C9H14N3O10S3Tb in P-1 / r²SCAN+rVV10 / distance to the next valence band: 0.06 eV
MgP2 in Pna21, No. 33 / r²SCAN / distance to the next valence band: 0.15 eV
NaSrVO4 in P21/c, No. 14 / r²SCAN / distance to the next valence band: 0.03 eV
K2BiHCl6 in P1 / r²SCAN+rVV10 / distance to the next valence band: 0.43 eV
Ba3Sr3Sb2N2 in P63/mmc, No. 194 / r²SCAN+rVV10 / distance to the next valence band: 0.14 eV
K6GeBr8 in R-3, No. 148 / r²SCAN+rVV10 / distance to the next valence band: 0.49 eV
RbLi6BiO6 in R-3m, No. 166 / r²SCAN / distance to the next valence band: 0.08 eV
MgTiF6 (magnesium hexafluorotitanate) in Fm-3m, No. 225 / r²SCAN / distance to the next valence band: 0.00 eV